DFT results

When ordered In0.5Ga0.25Al0.25N (P3m1) (P3m1 ordering, 40% unlike pairs) is calculated with PBEsol, the volume is 13 Å³ per atom.